Simulation summary

yttrium rhodium platinum boride (YRh2PtB) (P4/mmm) / OFR2 / volume per atom 14.8 Å3/atom
ordered GaAs0.4Sb0.6 (R3m) / WC / volume per atom 26.7 Å3/atom